Simulation summary

Q: What does r2SCAN + harmonic transition-state theory on rescaled RPBE geometries and vibrations give for He diffusing interstitially in cubic Ni [Fm3̄m] (ferromagnetic, under 1 bar of He, as if the solution stayed dilute and no compound formed) (remark: not checked against measurements; rough, as the barrier is comparable to kT; this functional tends to overestimate metals' moments)?
A: The common logarithm of the permeability coefficient in atoms per metre per second at 100 °C is -50.2, the common logarithm of the permeability coefficient in atoms per metre per second at 400 °C is -20.2 and the common logarithm of the permeability coefficient in atoms per metre per second at 800 °C is -6.3.

Q: What does r²SCAN give for Cd on Si's site in alpha-quartz SiO2 [P3221] (net spin 1 μB at charge +1 and 0 μB at charge 0) (remark: it has rearranged away from the named sites; the same atoms are lower as another defect; from an extrapolated curve; such values missed their lab check)?
A: The energy released on relaxing charge state +1 from the equilibrium geometry of charge state 0 to its own is 0.76 eV and the dimensionless Huang–Rhys coupling constant S for the defect relaxing in charge state +1 from its charge 0 geometry is 25.

Task: estimate the ωB97X-D3(BJ) result for gaseous WF2Cl (name: chlorodifluorotungsten).
Answer: harmonic frequency 1 of 6 (lowest to highest) 116 1/cm, harmonic frequency 2 of 6 (lowest to highest) 122 1/cm, harmonic frequency 3 of 6 (lowest to highest) 161 1/cm, harmonic frequency 4 of 6 (lowest to highest) 420 1/cm, harmonic frequency 5 of 6 (lowest to highest) 683 1/cm and harmonic frequency 6 of 6 (lowest to highest) 690 1/cm

Task: estimate the rev-vdW-DF2 result for CF3COOH adsorbed on bare Mo(110) (coverage 0.89 per nm², intact) (remark: the same calculation in r2SCAN+rVV10 missed its lab check).
Answer: adsorption energy (negative if bound) -2.10 eV

Task: estimate the CCSD(T)//ωB97X-D3(BJ) result for the gas-phase dissociation SiH3(CH2SiMe3) → SiH2(CH2SiMe3) + H (remark: not checked against measurements).
Answer: dissociation energy at 0 K 3.90 eV

Task: estimate the r2SCAN+SOC result for orthorhombic MgPd₂ [Pnma] (r2SCAN structure, axes b < a < c).
Answer: G/A (ballistic) across (001) 0.427 ×10¹⁵ S/m², G/A (ballistic) across (100) 0.457 ×10¹⁵ S/m², G/A (ballistic) across (010) 0.283 ×10¹⁵ S/m², G/A (ballistic) across (110) 0.369 ×10¹⁵ S/m², G/A (ballistic) across (101) 0.461 ×10¹⁵ S/m² and G/A (ballistic) across (011) 0.324 ×10¹⁵ S/m²

Task: estimate the scalar-relativistic CCSD(T) result for an isolated Zr⁰–I⁰ atom pair (lowest electronic state found, spin-unrestricted) (remark: unlike r2SCAN's).
Answer: net number of unpaired electrons at 0.5 Å 7 and net number of unpaired electrons at 1.6 Å 1

Task: estimate the rev-vdW-DF2//r2SCAN+rVV10 result for the reaction O-[C5H13O2Si]* + Ru(EtCp)2 → O-Ru(EtCp)* + [C5H13O2Si]EtCp (Ru(EtCp)2 = bis(ethylcyclopentadienyl)ruthenium) at a full inhibitor layer of trimethoxy(propyl)silane (bound by Si(nPr)(OMe)3 + H* → SiC5H13O2* + CH4O; 1.6 per nm²) on amorphous Ta₂O₅ with 4.7 OH/nm² (1.27 nm² cell) (remark: not checked against measurements; a higher saddle may lie on the way; from a constrained structure, not a true saddle; one patch of a glass that a learned potential made; the products lie above the transition state; the slab has a lower form).
Answer: E_TS relative to the separated reactants 3.43 eV